Relaxed structures from a DFT study of Si(CH3)3(OH) adsorbed on W(110)

They can include metastable forms and reference structures, such as a clean host or a free molecule. Learned potentials proposed many of the starting structures, and made any amorphous part.

A slab (C3H10OSiW64), relaxed in rev-vdW-DF2 with the first 32 atoms held:
79
Lattice="10.9878 0 0 -3.6626 10.3594 0 0 0 25" pbc="T T F"
W 0 0 6
W 2.747 0 6
W 5.494 0 6
W 8.241 0 6
W -0.916 2.59 6
W 1.831 2.59 6
W 4.578 2.59 6
W 7.325 2.59 6
W -1.831 5.18 6
W 0.916 5.18 6
W 3.663 5.18 6
W 6.41 5.18 6
W -2.747 7.769 6
W 0 7.769 6
W 2.747 7.769 6
W 5.494 7.769 6
W 0.916 1.295 8.243
W 3.663 1.295 8.243
W 6.41 1.295 8.243
W 9.156 1.295 8.243
W 0 3.885 8.243
W 2.747 3.885 8.243
W 5.494 3.885 8.243
W 8.241 3.885 8.243
W -0.916 6.475 8.243
W 1.831 6.475 8.243
W 4.578 6.475 8.243
W 7.325 6.475 8.243
W -1.831 9.064 8.243
W 0.916 9.064 8.243
W 3.663 9.064 8.243
W 6.41 9.064 8.243
W 0.001 0.001 10.489
W 2.748 0.002 10.485
W -0.915 2.59 10.488
W 1.832 2.59 10.491
W 4.579 2.588 10.486
W 7.327 2.591 10.488
W -1.831 5.18 10.49
W 0.916 5.18 10.488
W 3.663 5.178 10.487
W 6.411 5.181 10.484
W -0.002 7.769 10.486
W 2.747 7.769 10.486
W 5.48 7.779 10.494
W 8.239 7.77 10.485
W 1.845 10.349 10.495
W 4.576 10.356 10.493
W 6.42 1.318 12.643
W 1.819 6.458 12.647
W 4.57 6.46 12.64
W 0.905 9.054 12.638
W 6.429 9.081 12.641
W 0.922 1.298 12.664
W 3.669 1.292 12.659
W 9.172 1.317 12.652
W -0.001 3.883 12.666
W 2.747 3.878 12.66
W 5.495 3.884 12.655
W 8.241 3.892 12.664
W -0.921 6.472 12.658
W 7.321 6.479 12.656
W -1.83 9.065 12.656
W 3.66 9.059 12.764
O 3.768 9.216 14.97
H 4.3 10.034 15.077
H 4.265 6.12 15.595
H 1.373 7.19 15.673
H 5.6 7.057 16.311
H 1.026 8.815 16.306
C 4.535 6.803 16.419
Si 3.46 8.324 16.423
C 1.645 7.917 16.455
H 4.407 6.244 17.36
H 1.378 7.474 17.428
H 7 0.08 17.733
H 5.006 9.81 17.693
C 3.946 9.523 17.772
H 3.801 9.067 18.763

A slab (C3H10OSiW64), relaxed in rev-vdW-DF2 with the first 32 atoms held:
79
Lattice="10.9878 0 0 -3.6626 10.3594 0 0 0 25" pbc="T T F"
W 0 0 6
W 2.747 0 6
W 5.494 0 6
W 8.241 0 6
W -0.916 2.59 6
W 1.831 2.59 6
W 4.578 2.59 6
W 7.325 2.59 6
W -1.831 5.18 6
W 0.916 5.18 6
W 3.663 5.18 6
W 6.41 5.18 6
W -2.747 7.769 6
W 0 7.769 6
W 2.747 7.769 6
W 5.494 7.769 6
W 0.916 1.295 8.243
W 3.663 1.295 8.243
W 6.41 1.295 8.243
W 9.156 1.295 8.243
W 0 3.885 8.243
W 2.747 3.885 8.243
W 5.494 3.885 8.243
W 8.241 3.885 8.243
W -0.916 6.475 8.243
W 1.831 6.475 8.243
W 4.578 6.475 8.243
W 7.325 6.475 8.243
W -1.831 9.064 8.243
W 0.916 9.064 8.243
W 3.663 9.064 8.243
W 6.41 9.064 8.243
W 0.001 0.001 10.491
W 5.495 0.002 10.488
W 8.241 0.001 10.487
W -0.915 2.591 10.488
W 1.832 2.588 10.487
W 4.579 2.591 10.485
W 7.325 2.591 10.49
W 0.916 5.179 10.486
W 3.649 5.189 10.495
W 6.408 5.18 10.485
W 9.154 5.18 10.486
W -2.746 7.771 10.485
W 0.013 7.76 10.495
W 2.744 7.767 10.493
W 5.495 7.771 10.489
W -0.915 10.358 10.486
W -0.012 3.868 12.646
W 2.738 3.872 12.641
W -0.926 6.464 12.639
W 4.598 6.492 12.642
W 0.925 9.089 12.642
W 0.916 1.288 12.66
W 3.663 1.296 12.655
W 6.41 1.302 12.664
W 9.155 1.294 12.666
W 5.489 3.89 12.657
W 8.235 3.882 12.659
W 7.326 6.475 12.656
W -1.825 9.062 12.658
W 3.678 9.088 12.652
W 6.416 9.068 12.664
W 1.829 6.471 12.764
O 1.938 6.652 14.967
H 2.477 7.467 15.063
H 2.187 3.557 15.649
H -0.622 4.894 15.665
H 3.59 4.403 16.349
Si 1.554 5.825 16.44
H -0.827 6.521 16.352
C 2.509 4.228 16.463
C -0.288 5.568 16.47
H 2.344 3.695 17.413
H -0.592 5.119 17.43
H 3.205 7.217 17.686
H 1.589 7.974 17.698
C 2.126 7.015 17.763
H 1.939 6.596 18.764

A slab (C3H10OSiW64), relaxed in rev-vdW-DF2 with the first 32 atoms held:
79
Lattice="10.9878 0 0 -3.6626 10.3594 0 0 0 25" pbc="T T F"
W 0 0 6
W 2.747 0 6
W 5.494 0 6
W 8.241 0 6
W -0.916 2.59 6
W 1.831 2.59 6
W 4.578 2.59 6
W 7.325 2.59 6
W -1.831 5.18 6
W 0.916 5.18 6
W 3.663 5.18 6
W 6.41 5.18 6
W -2.747 7.769 6
W 0 7.769 6
W 2.747 7.769 6
W 5.494 7.769 6
W 0.916 1.295 8.243
W 3.663 1.295 8.243
W 6.41 1.295 8.243
W 9.156 1.295 8.243
W 0 3.885 8.243
W 2.747 3.885 8.243
W 5.494 3.885 8.243
W 8.241 3.885 8.243
W -0.916 6.475 8.243
W 1.831 6.475 8.243
W 4.578 6.475 8.243
W 7.325 6.475 8.243
W -1.831 9.064 8.243
W 0.916 9.064 8.243
W 3.663 9.064 8.243
W 6.41 9.064 8.243
W 0 0.001 10.487
W 2.748 0 10.49
W 8.242 0.001 10.489
W -0.915 2.591 10.491
W 1.832 2.59 10.488
W 4.579 2.587 10.486
W 7.326 2.591 10.485
W 0.914 5.179 10.487
W 3.662 5.179 10.486
W 6.396 5.189 10.495
W 9.155 5.18 10.485
W -2.746 7.771 10.488
W 0.001 7.771 10.485
W 2.76 7.759 10.495
W 5.492 7.766 10.493
W 1.832 10.358 10.485
W 2.734 3.867 12.646
W 5.487 3.871 12.639
W 1.821 6.462 12.64
W 7.345 6.492 12.642
W 3.672 9.089 12.642
W 0.915 1.293 12.666
W 3.662 1.288 12.659
W 6.41 1.295 12.656
W 9.157 1.302 12.664
W -0.007 3.882 12.659
W 8.236 3.889 12.658
W -0.915 6.475 12.655
W -1.825 9.067 12.664
W 0.922 9.062 12.657
W 6.426 9.087 12.652
W 4.576 6.471 12.764
O 4.703 6.637 14.967
H 5.277 7.427 15.067
H 1.753 5.655 15.638
H 4.085 3.596 15.666
H 1.979 7.278 16.337
H 5.658 4.04 16.367
Si 4.086 5.961 16.439
C 4.569 4.165 16.476
C 2.241 6.215 16.453
H 4.265 3.709 17.432
H 1.812 5.856 17.403
H 6.043 6.845 17.703
H 4.707 8.028 17.688
C 4.95 6.957 17.765
H 4.637 6.618 18.765

A slab (C3H10OSiW64), relaxed in rev-vdW-DF2 with the first 32 atoms held:
79
Lattice="10.9878 0 0 -3.6626 10.3594 0 0 0 25" pbc="T T F"
W 0 0 6
W 2.747 0 6
W 5.494 0 6
W 8.241 0 6
W -0.916 2.59 6
W 1.831 2.59 6
W 4.578 2.59 6
W 7.325 2.59 6
W -1.831 5.18 6
W 0.916 5.18 6
W 3.663 5.18 6
W 6.41 5.18 6
W -2.747 7.769 6
W 0 7.769 6
W 2.747 7.769 6
W 5.494 7.769 6
W 0.916 1.295 8.243
W 3.663 1.295 8.243
W 6.41 1.295 8.243
W 9.156 1.295 8.243
W 0 3.885 8.243
W 2.747 3.885 8.243
W 5.494 3.885 8.243
W 8.241 3.885 8.243
W -0.916 6.475 8.243
W 1.831 6.475 8.243
W 4.578 6.475 8.243
W 7.325 6.475 8.243
W -1.831 9.064 8.243
W 0.916 9.064 8.243
W 3.663 9.064 8.243
W 6.41 9.064 8.243
W 0 0 10.488
W 5.495 0.002 10.485
W 8.241 0.001 10.491
W 1.831 2.589 10.486
W 4.564 2.599 10.495
W 7.324 2.59 10.485
W 10.07 2.59 10.486
W -1.83 5.181 10.485
W 0.929 5.17 10.495
W 3.66 5.176 10.493
W 6.411 5.181 10.488
W -2.746 7.77 10.491
W 0 7.768 10.485
W 2.748 7.771 10.488
W 5.494 7.77 10.487
W -0.915 10.357 10.486
W 0.903 1.277 12.646
W 3.655 1.282 12.64
W -0.01 3.873 12.64
W 5.514 3.902 12.642
W 1.841 6.5 12.642
W 6.405 1.3 12.658
W 9.15 1.292 12.659
W 8.241 3.885 12.655
W -0.91 6.472 12.657
W 4.595 6.498 12.651
W 7.332 6.477 12.664
W -1.831 9.057 12.659
W 0.916 9.065 12.656
W 3.663 9.072 12.664
W 6.408 9.063 12.666
W 2.745 3.882 12.763
O 2.865 4.061 14.965
H 3.434 4.856 15.061
H 0.031 2.805 15.645
H 2.562 0.984 15.669
H 0.105 4.443 16.34
H 4.08 1.579 16.382
Si 2.325 3.335 16.442
C 2.984 1.595 16.484
C 0.466 3.409 16.459
H 2.72 1.107 17.436
H 0.074 3.015 17.411
H 4.189 4.416 17.695
H 2.74 5.458 17.679
C 3.09 4.417 17.76
H 2.817 4.053 18.762

A slab (C3H10OSiW64), relaxed in rev-vdW-DF2 with the first 32 atoms held:
79
Lattice="10.9878 0 0 -3.6626 10.3594 0 0 0 25" pbc="T T F"
W 0 0 6
W 2.747 0 6
W 5.494 0 6
W 8.241 0 6
W -0.916 2.59 6
W 1.831 2.59 6
W 4.578 2.59 6
W 7.325 2.59 6
W -1.831 5.18 6
W 0.916 5.18 6
W 3.663 5.18 6
W 6.41 5.18 6
W -2.747 7.769 6
W 0 7.769 6
W 2.747 7.769 6
W 5.494 7.769 6
W 0.916 1.295 8.243
W 3.663 1.295 8.243
W 6.41 1.295 8.243
W 9.156 1.295 8.243
W 0 3.885 8.243
W 2.747 3.885 8.243
W 5.494 3.885 8.243
W 8.241 3.885 8.243
W -0.916 6.475 8.243
W 1.831 6.475 8.243
W 4.578 6.475 8.243
W 7.325 6.475 8.243
W -1.831 9.064 8.243
W 0.916 9.064 8.243
W 3.663 9.064 8.243
W 6.41 9.064 8.243
W 2.746 0.002 10.486
W 5.493 -0.001 10.488
W 1.831 2.591 10.485
W 4.577 2.589 10.49
W 7.325 2.589 10.487
W 10.071 2.588 10.489
W -1.829 5.183 10.493
W 0.902 5.19 10.495
W 3.662 5.178 10.485
W 6.408 5.178 10.488
W -2.733 7.76 10.495
W 0 7.77 10.486
W 2.749 7.77 10.487
W 5.495 7.769 10.485
W 4.578 10.358 10.491
W 7.324 10.358 10.485
W -0.009 3.86 12.642
W 1.841 6.487 12.64
W 7.305 6.457 12.642
W -1.825 9.078 12.639
W 0.928 9.082 12.646
W 0.915 1.294 12.656
W 3.663 1.301 12.659
W 6.41 1.296 12.666
W 9.155 1.288 12.664
W 2.741 3.887 12.657
W 5.487 3.882 12.664
W 8.224 3.862 12.651
W 4.578 6.474 12.655
W 3.669 9.067 12.66
W 6.414 9.059 12.658
W -0.913 6.478 12.764
O -1.043 6.309 14.966
H -1.628 5.526 15.062
H 1.945 7.166 15.636
H -0.297 9.321 15.681
H 1.656 5.554 16.337
Si -0.397 6.953 16.439
H -1.892 8.934 16.363
C 1.435 6.627 16.452
C -0.81 8.766 16.482
H 1.88 6.97 17.401
H -0.499 9.204 17.445
H -1.101 4.907 17.677
H 8.602 6.145 17.704
C -1.298 5.987 17.762
H -0.968 6.305 18.762
